r2SCAN+SOC predicts that Ba6PdSe5 (C2/m) has a valence-band spin splitting of 0.00 meV, a valence-band spin-splitting coefficient α of 0.00 eV Å, a conduction-electron spin splitting of 0.00 meV and a conduction band spin splitting parameter α_c of 0.00 eV Å.

r2SCAN+SOC predicts that KSb(CO3)2 (C2/c) has a valence-band spin splitting of 0.00 meV, a valence-band spin-splitting coefficient α of 0.00 eV Å, a conduction-electron spin splitting of 0.00 meV and a conduction band spin splitting parameter α_c of 0.00 eV Å.

r2SCAN+SOC gives LiH2F3 (Pnma) a valence-band spin splitting of 0.00 meV, a valence-band spin-splitting coefficient α of 0.00 eV Å, a conduction-electron spin splitting of 0.00 meV and a conduction band spin splitting parameter α_c of 0.00 eV Å.

r2SCAN+SOC gives RbBaScSi3O9 (P21/c) a valence-band spin splitting of 0.00 meV, a valence-band spin-splitting coefficient α of 0.00 eV Å, a conduction-electron spin splitting of 0.00 meV and a conduction band spin splitting parameter α_c of 0.00 eV Å.

r2SCAN+SOC predicts that Cs2RbTl3Cl6 (C2/m) has a valence-band spin splitting of 0.00 meV, a valence-band spin-splitting coefficient α of 0.00 eV Å, a conduction-electron spin splitting of 0.00 meV and a conduction band spin splitting parameter α_c of 0.00 eV Å.

r2SCAN+SOC predicts that silver orthovanadate (Pmn21) has a valence-band spin splitting of 12 meV, a conduction-electron spin splitting of 0.00 meV and a conduction band spin splitting parameter α_c of 0.05 eV Å.

r2SCAN+SOC predicts that BaP2O6 (P212121) has a valence-band spin splitting of 0.00 meV and a conduction-electron spin splitting of 0.00 meV.

r2SCAN+SOC predicts that InSb3S6 (P21/m) has a valence-band spin splitting of 0.00 meV, a valence-band spin-splitting coefficient α of 0.00 eV Å, a conduction-electron spin splitting of 0.00 meV and a conduction band spin splitting parameter α_c of 0.00 eV Å.

r2SCAN+SOC predicts that CsK2SrCl5 (Immm) has a valence-band spin splitting of 0.00 meV, a valence-band spin-splitting coefficient α of 0.00 eV Å, a conduction-electron spin splitting of 0.00 meV and a conduction band spin splitting parameter α_c of 0.00 eV Å.

r2SCAN+SOC predicts that Cu2BeSiS4 (I-42m) has a valence-band spin splitting of 0.00 meV and a conduction-electron spin splitting of 0.00 meV.

r2SCAN+SOC gives C8H12Cd2O11 (P-1) a valence-band spin splitting of 0.00 meV, a valence-band spin-splitting coefficient α of 0.00 eV Å, a conduction-electron spin splitting of 0.00 meV and a conduction band spin splitting parameter α_c of 0.00 eV Å.

r2SCAN+SOC gives MgGa2Te2Se2 (P1) a valence-band spin splitting of 10 meV, a valence-band spin-splitting coefficient α of 0.24 eV Å, a conduction-electron spin splitting of 6 meV and a conduction band spin splitting parameter α_c of 0.28 eV Å.

r2SCAN+SOC predicts that Al2O3 (Pbca) has a valence-band spin splitting of 0.00 meV, a valence-band spin-splitting coefficient α of 0.00 eV Å, a conduction-electron spin splitting of 0.00 meV and a conduction band spin splitting parameter α_c of 0.00 eV Å.

r2SCAN+SOC gives CuZnBr3 (C2/m) a valence-band spin splitting of 0.00 meV, a valence-band spin-splitting coefficient α of 0.00 eV Å, a conduction-electron spin splitting of 0.00 meV and a conduction band spin splitting parameter α_c of 0.00 eV Å.

r2SCAN+SOC gives CaAc2H8 (Immm) a valence-band spin splitting of 0.00 meV, a valence-band spin-splitting coefficient α of 0.00 eV Å, a conduction-electron spin splitting of 0.00 meV and a conduction band spin splitting parameter α_c of 0.00 eV Å.

r2SCAN+SOC predicts that C4H7N8NaO3 (P-1) has a valence-band spin splitting of 0.00 meV, a valence-band spin-splitting coefficient α of 0.00 eV Å, a conduction-electron spin splitting of 0.00 meV and a conduction band spin splitting parameter α_c of 0.00 eV Å.